- gas-phase formation of TiHF₃ and GeH₃F from TiF₄ and GeH₄ via ligand exchange: ωB97X-D3(BJ) r(Ti–F) of the reacting bond in the first reactant 1.74 angstrom, Mayer bond order of the reacting Ti-F bond in the first reactant 0.98, first reactant's Hirshfeld charge on titanium 0.84 e, reacting Ge-H bond distance in reactant 2 1.53 angstrom, Mayer's bond order for the reacting germanium-hydrogen bond in the second-listed reactant 0.96, Hirshfeld (stockholder) charge of germanium in the second reactant 0.24 e
- the product complex of the gas-phase ligand exchange ZrF4 + TiCl4 → ZrClF3 + TiCl3F, singlet: ωB97X-D3(BJ) Ti-F internuclear distance for the bond formed in going from reactants to products 1.89 angstrom, bond order (Mayer) of the Ti–F bond formed on going from reactants to products 0.56